DFT results

We ran DFT-r2SCAN on B4O5N3H7 (space group P21) and found that its clamped-ion permittivity ε∞ computed with the r2SCAN functional is 2.50. We ran r2SCAN+rVV10, from the Fermi surface on monoclinic ZnCdHg (space group #15) and found that its ⟨ωp⟩ is 6.77 eV. We ran DFT-r2SCAN on rhombohedral SnCaTe₂ (space group #166) (carriers: holes, per-atom: 0.1) and found that its SC transition temperature (r2SCAN, hole-doped, 0.1 h⁺/atom) is 2.5 K, its superconducting critical temperature Tc at a hole doping of 0.1 per atom (anisotropic theory, r2SCAN) is 2.6 K, its r2SCAN electron-phonon coupling constant λ at a doping of 0.1 holes per atom is 0.64 and its logarithmic average phonon frequency ω_log at 0.1 holes per atom in r2SCAN is 7.9 meV. We ran optB86b-vdW on rhombohedral tungsten diboride (space group #166) and found that its calculated density is 11.88 g/cc, its energy above the lowest-energy combination of other phases is 16 meV per atom and its D(EF) is 0.11 per eV per atom. When WB2 (phase not stated) is measured, the density is 13 g/cm³. When CsNa3Ga4Sb16 (space group Pm) is calculated with r2SCAN+rVV10, the modulus of elasticity in shear is 16 GPa and the Young's modulus E is 40 GPa. When the (101̄4) surface plane of hexagonal Hf₂B₂C (space group #194) is calculated with DFT-r2SCAN, the vacuum work function is 3.85 eV. When monoclinic Bi₂TlSbTe₂I₆ (space group #5) is calculated with r2SCAN+rVV10, the calculated density is 5.89 g/cc, the energy above the lowest-energy combination of other phases is 54 meV per atom and the cohesive energy of the solid is 2.41 eV per atom. We ran DFT-r2SCAN on tetragonal barium metatantalate (space group #123) and found that its net magnetic moment μ is 0.00 μ_B/atom.